Relaxed structures from a DFT study of these cases:
- an N vacancy with added 2 H near the interface of SiO2 on the polar faces of Al0.25Ga0.75N
- an N vacancy near the interface of SiO2 on the polar faces of Al0.25Ga0.75N

They can include metastable forms and reference structures, such as a clean host or a free molecule. Learned potentials proposed many of the starting structures, and made any amorphous part.

A periodic cell (Al20Ga59H8N74O73Si33, charge +1), relaxed in r2SCAN:
267
Lattice="11.4786 0 0 -0.4415 11.4701 0 0.8757 -0.6175 24.9292" pbc="T T T"
N 2.289 8.808 0.417
N 8.473 7.152 0.489
N 4.601 11.029 0.563
N 9.384 4.126 0.656
N 6.224 4.862 0.727
N 3.281 5.686 0.696
N 0.139 6.416 0.663
N 5.406 7.896 0.667
N 1.856 0.388 0.833
N 7.206 1.875 0.839
N 1.013 3.364 0.817
N 10.737 9.531 0.807
N 7.76 10.288 0.824
N 10.355 1.111 0.905
N 4.113 2.667 0.923
Ga 8.013 5.371 1.224
Ga 1.9 7 1.219
Ga 10.277 7.682 1.195
Ga 4.077 9.264 1.184
Al 1.033 10.037 1.234
Ga 6.771 0.058 1.312
Ga 3.719 0.82 1.269
Ga 11.134 4.67 1.301
Ga 7.195 8.484 1.289
Al 0.574 1.628 1.429
Ga 8.991 2.363 1.376
Ga 2.764 3.941 1.39
Al 5.002 6.14 1.354
Al 9.469 10.828 1.39
Ga 5.888 3.134 1.469
N 8.01 5.408 3.217
N 1.945 6.978 3.214
N 10.254 7.69 3.175
N 7.132 8.453 3.249
N 4.085 9.194 3.208
N 1.075 9.957 3.16
N 6.749 0.066 3.268
N 3.699 0.83 3.25
N 0.602 1.616 3.297
N 8.943 2.374 3.325
N 2.783 3.959 3.328
N 11.143 4.657 3.254
N 4.984 6.185 3.271
N 9.424 10.769 3.269
N 5.88 3.166 3.385
Ga 1.927 0.3 3.842
Ga 0.138 6.447 3.832
Ga 8.5 7.179 3.837
Al 5.397 7.955 3.842
Al 2.346 8.726 3.826
Ga 10.755 9.473 3.814
Ga 10.297 1.098 3.892
Ga 7.181 1.846 3.947
Ga 4.095 2.622 3.923
Ga 1.007 3.408 3.914
Ga 9.368 4.172 3.896
Al 6.299 4.925 3.886
Al 3.222 5.708 3.86
Ga 7.64 10.259 3.858
Ga 4.547 11.006 3.869
N 1.915 0.312 5.796
N 10.28 1.09 5.832
N 0.964 3.419 5.849
N 6.301 4.902 5.793
N 3.179 5.706 5.769
N 0.155 6.413 5.814
N 8.508 7.19 5.793
N 5.383 7.988 5.812
N 2.356 8.7 5.753
N 10.733 9.478 5.767
N 7.595 10.297 5.822
N 4.567 10.996 5.842
N 7.152 1.806 5.896
N 4.084 2.618 5.874
N 9.406 4.175 5.853
Al 4.063 9.265 6.343
Ga 0.582 1.597 6.423
Ga 8.94 2.363 6.447
Al 11.147 4.663 6.422
Ga 4.955 6.136 6.384
Al 1.889 6.946 6.38
Ga 10.281 7.702 6.409
Ga 7.22 8.492 6.373
Ga 1.013 10 6.399
Ga 9.404 10.76 6.4
Al 6.731 0.056 6.457
Ga 3.67 0.819 6.477
Ga 5.854 3.128 6.517
Ga 2.744 3.909 6.452
Ga 8.048 5.42 6.487
N 11.129 4.638 8.312
N 1.898 6.927 8.29
N 4.117 9.229 8.276
N 9.394 10.738 8.337
N 6.723 0.061 8.365
N 3.656 0.84 8.45
N 0.611 1.559 8.356
N 8.915 2.345 8.381
N 2.779 3.878 8.397
N 7.98 5.406 8.449
N 5.01 6.175 8.42
N 10.23 7.72 8.359
N 7.151 8.451 8.367
N 1.022 10.045 8.355
N 5.813 3.173 8.511
Al 5.41 7.956 8.472
Ga 10.285 1.067 8.924
Ga 0.08 6.429 8.906
Ga 2.337 8.73 8.867
Al 1.908 0.332 9.002
Ga 0.98 3.362 9
Ga 9.365 4.132 9.001
Ga 3.223 5.652 9.023
Ga 10.723 9.492 8.995
Ga 7.625 10.252 8.978
Ga 4.542 11.009 9.023
Ga 7.152 1.843 9.054
Al 4.049 2.619 9.059
Al 6.276 4.922 9.13
Ga 8.485 7.186 9.078
N 10.279 1.064 10.829
N 11.597 6.468 10.831
N 2.356 8.7 10.806
N 1.83 0.318 10.854
N 3.919 2.715 10.894
N 0.889 3.295 10.943
N 9.357 4.073 10.923
N 7.697 10.163 10.877
O 4.679 10.734 10.944
N 7.365 1.629 11.007
N 3.164 5.753 11.015
N 8.492 7.167 11.023
N 10.747 9.487 10.99
N 6.246 5.015 11.105
Al 1.827 6.976 11.166
Ga 1.062 10.035 11.368
Al 0.52 1.489 11.478
Al 9.081 2.314 11.529
Ga 11.128 4.662 11.513
Ga 9.423 10.787 11.472
H 6.832 2.107 11.732
Ga 5.374 3.454 11.738
Ga 2.575 3.907 11.671
Ga 8.128 5.366 11.719
Ga 10.296 7.692 11.714
Ga 7.29 8.479 11.738
Ga 6.862 -0.127 11.817
Al 3.841 9.35 11.785
Ga 4.853 6.21 11.943
N 5.302 8.11 11.982
Ga 3.46 1.006 12.239
H 5.422 8.129 13.007
O 11.723 1.012 13.133
O 5.627 2.353 13.139
O 9.325 2.211 13.237
H 2.592 3.98 13.196
O 11.358 5.167 13.234
H 10.458 7.838 13.228
O 2.703 9.513 13.183
O 8.691 5.323 13.433
O 7.6 8.951 13.495
O 9.503 -0.337 13.613
O 4.909 5.805 13.737
Si 10.327 1.155 13.925
Si 7.473 10.514 13.853
Si 10.099 5.276 14.229
Si 5.384 2.581 14.732
Si 3.11 9.314 14.769
O 3.72 7.831 14.858
O 4.329 10.362 14.909
O 3.856 3.014 15.034
O 6.523 3.681 15.022
Si 4.235 6.324 15.127
O 10.173 6.588 15.219
O 10.234 4.04 15.263
O 6.89 10.785 15.33
O 2.906 5.418 15.411
O 10.678 1.496 15.462
O 5.657 1.263 15.609
O 1.247 3.256 15.708
Si 5.818 -0.315 15.843
Si 2.742 3.862 15.859
O 1.941 9.493 15.866
Si 11.153 2.971 16.024
O 7.918 5.626 16.105
Si 7.31 4.126 16.336
O 5.213 6.398 16.446
Si 9.093 6.734 16.401
O 8.706 8.319 16.571
O 10.961 9.731 16.688
O 8.319 2.98 16.853
Si 1.002 9.413 17.2
O 5.057 10.705 17.345
O 3.144 3.806 17.407
Si 9.519 9.459 17.405
O 6.183 4.223 17.501
O 10.791 3.041 17.612
O 8.605 10.78 17.683
Si 5.738 5.734 17.866
O 9.636 6.3 17.866
O 1.068 7.955 17.944
Si 9.259 2.968 18.184
O 1.494 10.556 18.259
O 7.057 6.334 18.649
Si 3.21 4.641 18.779
Si 5.454 -0.367 18.922
O 1.899 5.576 18.927
O 4.48 5.656 18.862
O 9.937 8.958 18.892
O 9.061 1.604 19.009
Si 8.588 5.832 19.021
Si 8.542 0.08 19.052
O 4.522 0.952 19.099
O 8.792 4.217 19.123
O 6.961 0.06 19.259
Si 1.448 7.088 19.284
Si 1.735 -0.34 19.777
O 4.511 9.788 19.755
O 3.401 3.468 19.854
O 2.133 1.211 19.966
O 2.689 7.858 19.973
Si 3.612 1.889 20.083
Si 10.027 9.861 20.242
O 11.24 10.917 20.21
O 11.694 6.879 20.338
O 8.702 10.766 20.341
O 9.024 6.525 20.403
Si 3.339 9.15 20.696
O 2.212 10.305 20.82
Si 10.322 7.146 21.14
O 10.194 8.742 21.377
O 4.367 1.9 21.504
O 5.788 -0.278 22.063
O 3.683 8.676 22.223
Si 5.258 1.137 22.585
O 10.212 6.473 22.649
O 6.163 8.603 23.139
O 5.351 4.152 23.211
O 1.591 7.276 23.188
O 11.496 4.212 23.258
O 2.75 4.669 23.318
O 6.455 1.904 23.372
O 10.168 1.88 23.357
O 8.783 4.093 23.353
O 7.415 6.225 23.379
O 1.538 0.849 23.458
O 4.684 6.576 23.509
O 8.733 8.303 23.536
Si 2.715 8.358 23.507
Ga 6.005 10.338 23.499
Ga 1.18 5.543 23.632
O 1.995 9.829 23.648
O 10.325 10.327 23.624
O 7.747 10.883 23.555
O 4.126 0.619 23.712
Ga 7.023 3.693 23.701
Si 8.971 6.721 23.676
Ga 11.272 0.573 23.849
Si 10.203 3.427 23.764
Si 4.201 5.043 23.816
Si 6.156 7.199 23.811
Si 2.706 -0.084 23.998
Si 8.849 9.829 23.98
H 8.042 1.233 24.742
H 1.916 2.736 24.72
H 11.557 9.006 24.715
H 5.086 2.1 24.84

A periodic cell (Al20Ga59H8N74O73Si33, charge -1), relaxed in r2SCAN:
267
Lattice="11.4786 0 0 -0.4415 11.4701 0 0.8757 -0.6175 24.9292" pbc="T T T"
N 2.26 8.851 0.405
N 8.45 7.193 0.5
N 4.587 11.065 0.54
N 9.359 4.17 0.637
N 5.388 7.94 0.645
N 6.205 4.906 0.7
N 3.26 5.729 0.669
N 0.117 6.457 0.654
N 1.829 0.423 0.821
N 7.182 1.916 0.818
N 0.99 3.408 0.797
N 10.71 9.572 0.799
N 7.745 10.336 0.8
N 10.332 1.145 0.883
N 4.089 2.711 0.901
Ga 7.989 5.412 1.239
Ga 1.879 7.037 1.228
Ga 10.255 7.723 1.213
Ga 4.056 9.304 1.182
Al 1.005 10.073 1.245
Ga 6.753 0.099 1.313
Ga 3.702 0.86 1.259
Ga 11.11 4.711 1.302
Al 4.981 6.183 1.343
Ga 7.174 8.533 1.294
Al 0.549 1.673 1.418
Ga 8.969 2.405 1.366
Ga 2.741 3.989 1.384
Al 9.445 10.867 1.4
Ga 5.867 3.181 1.458
N 1.052 9.99 3.146
N 3.678 0.874 3.224
N 11.122 4.706 3.24
N 7.987 5.459 3.214
N 4.963 6.23 3.239
N 1.929 7.023 3.203
N 10.23 7.732 3.177
N 7.11 8.5 3.226
N 4.061 9.236 3.167
N 6.729 0.107 3.253
N 0.574 1.669 3.272
N 8.924 2.424 3.301
N 2.76 4.018 3.308
N 9.396 10.811 3.263
N 5.865 3.225 3.361
Ga 1.896 0.341 3.817
Ga 0.123 6.494 3.846
Al 5.374 8.001 3.84
Al 2.336 8.771 3.838
Ga 10.732 9.516 3.829
Ga 10.271 1.142 3.89
Ga 7.16 1.893 3.931
Ga 4.077 2.678 3.898
Ga 0.988 3.457 3.912
Ga 9.348 4.222 3.899
Al 6.271 4.988 3.902
Al 3.216 5.763 3.879
Ga 8.467 7.236 3.865
Ga 7.612 10.292 3.884
Ga 4.522 11.035 3.867
N 1.865 0.349 5.739
N 5.36 8.04 5.741
N 2.358 8.746 5.744
N 10.248 1.133 5.813
N 4.071 2.687 5.823
N 0.953 3.47 5.836
N 9.396 4.228 5.84
N 6.273 4.985 5.795
N 3.184 5.773 5.776
N 0.146 6.463 5.806
N 8.467 7.257 5.806
N 10.711 9.523 5.761
N 7.56 10.324 5.825
N 4.536 11.025 5.812
N 7.134 1.859 5.859
Al 6.694 0.104 6.432
Ga 3.627 0.868 6.389
Ga 0.556 1.64 6.404
Ga 8.917 2.415 6.437
Ga 2.741 3.979 6.443
Al 11.139 4.716 6.431
Al 1.886 7.006 6.406
Ga 10.255 7.746 6.418
Al 4.082 9.277 6.423
Ga 1.009 10.03 6.397
Ga 9.368 10.796 6.41
Ga 5.845 3.197 6.48
Ga 8.031 5.477 6.492
Ga 4.954 6.265 6.488
Ga 7.119 8.521 6.467
N 6.684 0.127 8.308
N 3.548 0.949 8.279
N 0.558 1.609 8.324
N 11.135 4.686 8.312
N 1.893 6.985 8.295
N 10.227 7.749 8.343
N 4.13 9.256 8.312
N 1.007 10.079 8.321
N 9.357 10.788 8.336
N 8.898 2.409 8.36
N 2.777 3.944 8.387
N 7.987 5.454 8.439
N 7.079 8.492 8.426
N 5.822 3.228 8.451
N 5.006 6.257 8.479
Al 1.846 0.36 8.939
Ga 10.25 1.128 8.906
Al 4.058 2.662 8.917
Ga 0.1 6.489 8.931
Ga 7.151 1.861 9.031
Ga 0.985 3.398 8.987
Ga 9.371 4.186 9.005
Ga 2.34 8.806 8.979
Ga 10.734 9.525 8.997
Ga 7.553 10.312 8.952
Ga 4.468 11.092 9.028
Al 6.277 4.977 9.107
Ga 3.214 5.722 9.051
Ga 8.471 7.256 9.07
Al 5.354 8.034 9.126
N 1.894 0.414 10.799
N 10.265 1.143 10.82
N 4.103 2.577 10.795
Ga 3.784 0.603 10.947
N 0.963 3.333 10.931
N 9.409 4.12 10.928
N 0.14 6.504 10.852
N 2.39 8.672 10.856
N 10.681 9.522 10.907
N 7.574 10.326 10.874
N 7.243 1.86 11.028
N 8.481 7.228 11.008
N 6.298 4.937 11.085
N 3.169 5.679 11.072
N 5.347 8.037 11.103
Al 1.857 6.995 11.271
Ga 9.402 10.808 11.258
Ga 5.836 3.089 11.423
Al 0.567 1.534 11.461
Ga 11.196 4.705 11.488
Al 9.03 2.387 11.55
Ga 2.73 3.804 11.585
Ga 7.186 8.542 11.622
Ga 8.155 5.428 11.679
Ga 10.287 7.783 11.673
Ga 4.951 6.204 11.829
Al 3.883 9.036 11.854
Ga 7.034 0.155 11.981
Ga 0.962 10.095 12.095
O 4.374 10.806 12.292
O 11.691 1.147 13.12
H 4.227 2.515 13.071
H 2.864 3.562 13.117
O 5.18 2.332 13.237
O 11.412 5.121 13.246
H 10.39 7.81 13.199
O 9.221 2.122 13.261
H 4.249 10.856 13.272
O 8.714 5.31 13.412
O 3.178 8.553 13.399
O 7.455 9 13.392
O 5.035 6.177 13.697
Si 10.307 1.129 13.937
Si 7.521 10.523 13.901
O 9.098 11.093 13.868
Si 10.124 5.255 14.189
Si 5.339 2.494 14.901
Si 3.226 9.002 14.94
O 4.142 10.38 14.936
O 6.565 3.516 15.027
O 10.214 4.009 15.232
Si 4.432 6.337 15.183
O 10.206 6.534 15.229
O 3.846 2.904 15.265
O 3.071 5.402 15.27
O 6.799 10.596 15.363
O 10.731 1.496 15.465
O 1.253 3.352 15.639
O 5.687 1.141 15.657
O 4.023 7.827 15.676
O 1.899 9.282 15.835
Si 2.738 3.933 15.856
Si 5.319 11.014 15.866
Si 11.183 2.976 15.973
O 8.005 5.447 16.146
Si 7.39 3.954 16.349
O 5.439 6.012 16.431
Si 9.135 6.608 16.416
O 8.678 8.175 16.599
O 10.946 9.595 16.697
O 8.417 2.812 16.834
Si 0.996 9.294 17.179
O 3.046 3.923 17.416
Si 9.5 9.332 17.394
O 4.993 10.58 17.37
O 10.883 3.026 17.584
O 6.313 3.973 17.582
O 8.597 10.666 17.649
Si 5.854 5.497 17.912
O 9.712 6.198 17.88
O 1.066 7.885 18.017
Si 9.368 2.857 18.16
O 1.499 10.482 18.198
O 7.146 6.143 18.695
Si 3.234 4.631 18.828
Si 5.467 -0.414 18.924
O 4.577 5.545 18.889
O 9.895 8.849 18.896
Si 8.565 0.002 19.002
O 9.194 1.484 18.974
Si 8.691 5.696 19.04
O 4.527 0.899 19.091
O 8.899 4.084 19.123
O 1.957 5.568 19.082
O 6.979 0.066 19.174
Si 1.487 7.078 19.37
Si 1.722 -0.4 19.706
O 3.403 3.398 19.826
O 4.566 9.772 19.816
O 2.108 1.159 19.881
O 2.745 7.854 20.014
Si 3.588 1.823 20.059
O 11.228 10.834 20.136
Si 10.008 9.786 20.217
O 8.677 10.684 20.31
O 9.11 6.395 20.424
O 11.747 6.874 20.433
Si 3.365 9.16 20.73
O 2.214 10.296 20.775
Si 10.345 7.106 21.184
O 10.171 8.701 21.377
O 4.306 1.851 21.494
O 5.788 -0.263 22.055
O 3.677 8.727 22.269
Si 5.236 1.14 22.581
O 10.216 6.486 22.706
O 6.174 8.63 23.1
O 5.326 4.183 23.185
O 11.485 4.236 23.24
O 1.572 7.31 23.177
O 6.425 1.938 23.341
O 10.162 1.914 23.334
O 8.76 4.101 23.314
O 2.733 4.721 23.287
O 1.525 0.889 23.437
O 7.413 6.261 23.372
O 8.178 -0.553 23.521
O 4.684 6.609 23.483
O 8.731 8.342 23.528
Si 2.679 8.4 23.53
Ga 5.998 10.357 23.502
Ga 1.158 5.577 23.637
O 1.943 9.867 23.625
O 10.31 10.367 23.571
O 4.113 0.62 23.709
Ga 7 3.728 23.691
Si 8.958 6.765 23.703
Ga 11.259 0.607 23.841
Si 10.183 3.46 23.751
Si 4.184 5.084 23.8
Si 6.149 7.237 23.799
Si 2.678 -0.055 23.995
Si 8.841 9.872 23.963
H 8.021 1.268 24.722
H 1.892 2.783 24.701
H 11.528 9.044 24.708
H 5.06 2.149 24.819

A periodic cell (Al20Ga59H8N74O73Si33, charge -1), relaxed in r2SCAN:
267
Lattice="11.4786 0 0 -0.4415 11.4701 0 0.8757 -0.6175 24.9292" pbc="T T T"
N 2.261 8.845 0.408
N 8.457 7.188 0.496
N 4.587 11.061 0.545
N 9.361 4.165 0.646
N 5.393 7.934 0.65
N 6.208 4.903 0.704
N 3.26 5.725 0.678
N 0.118 6.452 0.663
N 1.833 0.421 0.821
N 7.186 1.911 0.82
N 0.991 3.405 0.802
N 10.713 9.568 0.8
N 7.748 10.327 0.798
N 10.333 1.14 0.885
N 4.091 2.71 0.907
Ga 7.992 5.409 1.241
Ga 1.88 7.033 1.233
Ga 10.258 7.719 1.216
Ga 4.058 9.299 1.182
Al 1.008 10.071 1.245
Ga 6.757 0.093 1.311
Ga 3.704 0.859 1.262
Ga 11.111 4.707 1.311
Al 4.982 6.178 1.348
Ga 7.179 8.525 1.293
Al 0.55 1.67 1.417
Ga 8.971 2.4 1.37
Ga 2.742 3.987 1.39
Al 9.447 10.862 1.399
Ga 5.872 3.178 1.458
N 1.053 9.989 3.147
N 3.679 0.874 3.228
N 7.989 5.457 3.219
N 4.964 6.228 3.245
N 1.93 7.022 3.211
N 10.232 7.729 3.182
N 7.114 8.496 3.227
N 4.063 9.233 3.17
N 6.731 0.105 3.253
N 0.574 1.67 3.273
N 8.926 2.423 3.306
N 2.76 4.02 3.315
N 11.124 4.705 3.251
N 9.399 10.809 3.264
N 5.869 3.225 3.362
Ga 1.893 0.342 3.815
Al 5.377 7.999 3.84
Al 2.337 8.77 3.839
Ga 10.732 9.514 3.829
Ga 10.273 1.141 3.892
Ga 7.162 1.892 3.932
Ga 4.08 2.682 3.895
Ga 0.99 3.456 3.92
Ga 9.349 4.22 3.907
Al 6.273 4.986 3.906
Al 3.217 5.764 3.888
Ga 0.126 6.494 3.855
Ga 8.47 7.233 3.87
Ga 7.614 10.289 3.881
Ga 4.524 11.034 3.867
N 1.857 0.35 5.737
N 5.362 8.04 5.742
N 2.357 8.75 5.747
N 10.25 1.135 5.817
N 4.074 2.697 5.816
N 0.955 3.471 5.847
N 6.274 4.984 5.801
N 3.184 5.779 5.788
N 0.15 6.467 5.82
N 8.469 7.254 5.814
N 10.71 9.521 5.764
N 7.561 10.322 5.821
N 4.535 11.028 5.814
N 7.135 1.861 5.86
N 9.398 4.228 5.851
Al 6.698 0.104 6.427
Ga 3.622 0.883 6.371
Ga 0.554 1.642 6.413
Ga 8.916 2.413 6.445
Ga 2.746 3.981 6.45
Al 11.14 4.718 6.441
Al 1.89 7.014 6.419
Ga 10.254 7.747 6.425
Al 4.083 9.276 6.417
Ga 1.007 10.032 6.391
Ga 9.366 10.798 6.405
Ga 5.844 3.196 6.488
Ga 8.03 5.474 6.502
Ga 4.96 6.267 6.497
Ga 7.121 8.521 6.468
N 6.692 0.122 8.298
N 3.524 0.981 8.251
N 0.554 1.614 8.34
N 11.139 4.696 8.324
N 1.899 7.009 8.319
N 4.125 9.249 8.308
N 0.999 10.085 8.324
N 9.355 10.788 8.329
N 8.899 2.404 8.368
N 2.782 3.956 8.395
N 10.223 7.755 8.357
N 7.082 8.49 8.425
N 5.817 3.225 8.459
N 7.984 5.448 8.452
N 5.016 6.261 8.49
Al 1.852 0.369 8.913
Ga 10.244 1.119 8.925
Al 4.055 2.669 8.937
Ga 0.102 6.498 8.944
Ga 7.146 1.855 9.044
Ga 0.993 3.409 8.993
Ga 9.372 4.181 9.013
Ga 2.346 8.828 8.974
Ga 10.709 9.539 8.982
Ga 7.558 10.31 8.961
Ga 4.458 11.11 8.988
Al 6.273 4.966 9.128
Ga 3.223 5.729 9.058
Ga 8.464 7.249 9.076
Al 5.361 8.043 9.132
N 1.891 0.349 10.802
N 10.27 1.132 10.835
N 4.083 2.565 10.828
Ga 3.841 0.577 10.939
N 0.987 3.329 10.932
N 9.414 4.111 10.932
N 0.161 6.524 10.866
N 2.349 8.787 10.908
N 10.704 9.545 10.912
N 7.601 10.3 10.87
N 7.228 1.832 11.026
N 8.489 7.222 11.018
N 6.282 4.919 11.115
N 3.175 5.729 11.057
N 5.329 8.075 11.109
Al 1.878 7.036 11.278
Ga 9.384 10.82 11.382
Al 0.569 1.544 11.456
Al 9.008 2.368 11.548
Ga 5.814 3.047 11.47
Ga 11.206 4.698 11.492
Ga 2.747 3.823 11.643
Ga 7.185 8.537 11.632
Ga 0.987 10.083 11.64
Ga 8.15 5.409 11.687
Ga 10.287 7.771 11.684
Ga 4.944 6.234 11.838
Al 3.954 9.212 11.908
Ga 6.914 0.078 11.954
O 4.499 10.965 12.171
H 5.013 1.112 13.115
O 11.731 1.144 13.112
H 2.824 3.769 13.167
O 11.408 5.135 13.243
H 10.432 7.872 13.205
H 0.95 10.093 13.172
O 5.428 1.985 13.304
O 9.251 2.145 13.257
O 8.714 5.3 13.415
O 3.171 8.704 13.396
O 7.461 8.994 13.401
O 5.011 6.214 13.695
O 9.132 11.081 13.692
Si 7.5 10.546 13.844
Si 10.331 1.131 13.899
Si 10.124 5.241 14.194
Si 5.343 2.403 14.917
O 6.513 3.507 15.009
Si 3.244 9.067 14.961
O 3.834 2.857 15.137
O 4.191 10.386 15.058
O 10.233 3.993 15.228
Si 4.404 6.336 15.185
O 10.194 6.528 15.223
O 3.075 5.362 15.273
O 6.864 10.686 15.341
O 10.723 1.463 15.442
O 1.261 3.304 15.643
O 3.942 7.808 15.661
Si 2.762 3.87 15.811
O 1.874 9.323 15.814
O 5.671 1.159 15.86
Si 5.384 11.018 15.932
Si 11.187 2.943 15.965
O 7.992 5.431 16.122
Si 7.363 3.941 16.32
O 5.434 6.044 16.426
Si 9.117 6.595 16.407
O 8.665 8.161 16.604
O 10.924 9.596 16.711
O 8.398 2.804 16.81
Si 0.987 9.301 17.166
O 3.122 3.84 17.367
Si 9.481 9.315 17.412
O 5.162 10.511 17.437
O 10.868 2.988 17.57
O 6.3 3.975 17.561
O 8.565 10.636 17.693
Si 5.849 5.498 17.896
O 9.702 6.176 17.865
O 1.068 7.887 18.001
Si 9.347 2.836 18.139
O 1.502 10.481 18.186
O 7.141 6.134 18.689
Si 3.242 4.586 18.772
O 4.569 5.52 18.871
O 9.889 8.822 18.907
Si 5.511 -0.456 18.973
O 9.185 1.47 18.968
O 1.956 5.532 18.979
Si 8.684 5.677 19.03
Si 8.568 -0.014 19.052
O 4.53 0.837 19.093
O 8.886 4.064 19.107
O 6.993 0.067 19.305
Si 1.494 7.037 19.328
Si 1.739 -0.429 19.704
O 3.394 3.365 19.791
O 4.587 9.72 19.843
O 2.126 1.125 19.907
Si 3.607 1.795 20.046
O 2.754 7.792 19.998
O 11.245 10.81 20.132
Si 10.031 9.759 20.225
O 8.713 10.67 20.348
O 9.118 6.371 20.414
O 11.761 6.812 20.403
Si 3.368 9.101 20.721
O 2.216 10.235 20.759
Si 10.366 7.068 21.166
O 10.221 8.664 21.374
O 4.344 1.859 21.474
O 5.772 -0.275 22.071
O 3.671 8.677 22.264
Si 5.244 1.143 22.581
O 10.221 6.46 22.695
O 6.176 8.623 23.109
O 5.321 4.16 23.202
O 1.55 7.312 23.195
O 6.442 1.929 23.341
O 10.156 1.907 23.344
O 8.765 4.099 23.323
O 11.493 4.221 23.252
O 2.733 4.723 23.294
O 1.522 0.886 23.441
O 7.419 6.254 23.374
O 8.18 -0.563 23.524
O 4.695 6.594 23.489
O 8.745 8.332 23.517
Si 2.674 8.391 23.531
Ga 5.999 10.35 23.508
Ga 1.155 5.572 23.644
O 1.965 9.871 23.62
O 10.313 10.36 23.57
O 4.106 0.649 23.707
Ga 7.004 3.72 23.694
Si 8.967 6.754 23.694
Ga 11.257 0.6 23.841
Si 10.186 3.453 23.759
Si 4.186 5.075 23.808
Si 6.155 7.228 23.803
Si 2.684 -0.05 23.994
Si 8.844 9.861 23.959
H 8.025 1.265 24.724
H 1.891 2.786 24.706
H 11.53 9.036 24.709
H 5.054 2.149 24.825
